DFT results

## orthorhombic Ba₂Bi₃Pd₄Sb (C222, #21), Ge(Bi) defect (4-fold site), on 1 of 9 sublattice sites
r2SCAN+SOC results
remark: doubtful: it includes the strain energy of another functional's geometry
substitution energy: -0.2 eV

## monoclinic O₄TiZr (C2/m, #12), (0 0 1) facet, 21.7 Å thick film
DFT (r2SCAN) results
ionization energy: 6.5 eV

## Pd (R-3m), (0001) surface, 6.8 Å film
MS1 results
surface energy: 1.4 J/m2
measured: Pd (fcc, Fm-3m): mean surface energy 2.1 J/m²

## montebrasite (AlHLiO₅P), Pb(Al) defect (site 1 of 2), on 1 of 4 sublattice sites
r2SCAN+rVV10 results
net spin moment of the cell: 1 μB
largest spin moment on one atom: 0.232 μB

## orthorhombic MoS₈Ta₂Zr (Pmm2, #25)
rVV10 results
formation energy: -1.2 eV/atom

## RuPtO4 (P21/c), (010) surface, 6.7 Å film
DFT (LDA) results
density of states within about 0.2 eV of the Fermi level: 0.804 states/eV per atom

## Hf4MnRh3 (P4/mmm), Co substituting for Rh (next to 8 Hf and 6 Rh), 1 in 12
BEEF-vdW results
remark: doubtful
net spin moment of the cell: 0.916 μB

## Y10In3Te3 (P-62m), neutral Te vacancy, 32-atom cell, from the pure elements
DFT (LDA) results
remark: doubtful: it includes the strain energy of another functional's geometry
formation energy: 4.5 eV

## VHf3TaS10 (P3m1), neutral V-on-Hf antisite (site 1 of 3), 45-atom cell
r2SCAN+D3(BJ) results
remark: doubtful
net spin moment of the cell: 5.145 μB

## tetragonal AsTiZr (I4/mmm, #139), (1 0 0) facet, 5.6 Å thick film
DFT-PBEsol results
work function: 3.7 eV

## CaMnIrGe2 (I-4m2), (100) surface, 6.0 Å film
hybrid DFT (HSE06) results
net magnetic moment: 0.8 μB/atom

## orthorhombic Ag₃W₅ (Immm, #71), (1 0 0) facet, 8.3 Å thick film
DFT-PBEsol results
surface energy: 2.7 J/m2

## rhombohedral Cd₃Se₄Te₄Zn₅ (R3m, #160), S(Se) defect (site 4 of 4), on 1 of 12 sublattice sites
DFT (r2SCAN) results
substitution energy: -0.1 eV

## Ni2InTaO6 (R3), N substituting for O (site 1 of 2), 1 in 24
hybrid DFT (HSE06) results
calculated widest gap near the Fermi level: 2.057 eV
calculated gap between filled and empty levels: 2.057 eV
net spin moment of the cell: 1 μB
largest spin moment on one atom: 1.729 μB

## monoclinic Al₃Cu₂Ti (Pm, #6), neutral V(Cu) defect (9-fold site), 24-atom cell, μ_i = μ_i(pure element)
DFT (r2SCAN) results
formation energy: 0.9 eV

## orthorhombic Ga₂InO₆Sc (Imm2, #44)
MACE-MPA-0 (machine-learned potential) results
formation energy: -2.3 eV/atom

## orthorhombic Mo₄SnV (Cmmm, #65)
MACE-MPA-0 (machine-learned potential) results
shear modulus (Hill average): 56.37 GPa
Young's modulus (Hill average): 154.5 GPa
highest zone-centre vibration of the computed cell: 237.3 cm⁻¹
energy of mixing from Mo5Sn and V5Sn in the Cmmm structure: -37.97 meV/atom
Poisson's ratio (Hill average): 0.370
longitudinal speed of sound in a polycrystal: 5.375 km/s

## hexagonal Cr₃Hf₂Si (P6₃/mmc, #194), Nb(Hf) defect, on 1 of 12 sublattice sites
DFT (r2SCAN) results
lattice constant a: 4.941 Å
lattice constant c: 8.239 Å
mean distance from the doped site to its 16 nearest neighbours: 2.933 Å
change in volume per atom: -0.601 %

## zinc-blende SeZn (F4̄3m, #216), Ru(Zn) defect, on 1 of 16 sublattice sites
DFT-PBEsol results
calculated gap between filled and empty levels: 0.000 eV

## cubic PtRhSi (F4̄3m, #216), Al(Pt) defect, on 1 of 8 sublattice sites
r2SCAN+rVV10 results
density of states within about 0.4 eV of the Fermi level: 0.239 states/eV per atom

## In4GaP4Sb (Imm2), (100) surface, 4.2 Å film
DFT (r2SCAN) results
surface energy: 0.5 J/m2

## cubic Hf₂IrMn (Fm3̄m, #225), Cu(Ir) defect, on 1 of 8 sublattice sites
DFT-PBEsol results
lattice constant a: 6.356 Å
mean distance from the doped site to its 8 nearest neighbours: 2.724 Å
change in volume per atom: -0.293 %

## tetragonal CoCuTi₂ (P4mm, #99), Nb(Ti) defect (next to 2 Co, 4 Cu and 8 Ti), on 1 of 16 sublattice sites
DFT (r2SCAN) results
lattice constant a: 3.049 Å
lattice constant c: 5.973 Å
mean distance from the doped site to its 14 nearest neighbours: 2.863 Å
change in volume per atom: 0.350 %

## monoclinic Cl₄Mn (C2/c, #15), neutral V(Mn) defect, periodic cell with 30 atoms
DFT (r2SCAN) results
net spin moment of the cell: 15 μB
largest spin moment on one atom: 2.866 μB

## FeTeO3F (P21/c), (001) surface, 6.2 Å film
r2SCAN+rVV10 results
remark: not the ground state
calculated band gap: 1.0 eV

## trigonal CHfNbSn (P3̄m1, #164)
hybrid DFT (HSE06) results
density of states within about 0.4 eV of the Fermi level: 0.297 states/eV per atom

## monoclinic GeO₈SrV₂ (C2/m, #12)
hybrid DFT (HSE06) results
calculated band gap: 4.7 eV

## rhombohedral Ag₃NO₃Se (R3c, #161), Sb(Se) defect, on 1 of 4 sublattice sites
DFT (LDA) results
remark: doubtful
net spin moment of the cell: 0.000 μB
largest spin moment on one atom: 0.000 μB

## IrCo4Ni2 (R3m), (11-20) surface, 5.1 Å film
DFT-PBEsol results
surface energy: 2.8 J/m2

## cubic InNiTiZn (F4̄3m, #216), (1 1 0) facet, 6.6 Å thick film
WC results
calculated band gap: 0.0 eV

## SrCaYAgSe4 (P2/m)
hybrid DFT (HSE06) results
density: 5.048 g/cm³
mean distance to the nearest neighbour: 2.914 Å
lattice constant a: 7.204 Å
lattice constant b: 4.209 Å
lattice constant c: 7.358 Å
β of the conventional cell: 109.2 °

## rhombohedral CoPd (R3̄m, #166), (0001) facet, 8.4 Å thick film
HSE12s results
remark: doubtful: the cells may be in different spin or electronic states, so their differences needn't come from the stated change
density of states within about 0.2 eV of the Fermi level: 0.231 states/eV per atom
spin polarisation near the Fermi level: -9.13 %
largest spin moment on one atom: 2.421 μB